Computed values

crystal  system  theory  remark  result
amorphous oxide with a metal composition of In:Ga:Zn = 3:2:1  O atom (bonded to 3 In and 1 Ga at 2.11 to 2.23 Å), no defects, quench #7  HSE06 on r²SCAN geometries  such values missed their lab check; a learned potential made the glass  ¹⁷O quadrupolar coupling constant C_Q -3.19 MHz
amorphous In-Ga-Zn oxide (In:Ga:Zn = 1:3:2)  O atom (bonded to 2 Ga and 2 Zn; 3.22 Å from the defect) at an O vacancy holding one H (charge -1; as H on metal; the missing O was bonded to 2 Ga and 1 Zn; nearest metals Ga at 1.5 Å, Ga at 1.6 Å, Zn at 2.0 Å, Ga at 3.5 Å and Zn at 3.5 Å)  r²SCAN  such values missed their lab check; a learned potential made the glass; metals trap two of the electrons, and in HSE06 such forms are almost never as stable as charge +1  ¹⁷O quadrupolar coupling constant C_Q 2.27 MHz; EFG asymmetry parameter η 0.22